Simulation summary

| Crystal | Symmetry | System | Method | d(H–Al) at the defect [Å] |
|---|---|---|---|---|
| alpha-Al2O3 | R-3c | Zr on Al's site next to interstitial H, charge -2, C3 symmetry | HSE06 at r2SCAN's lattice | 1.623 |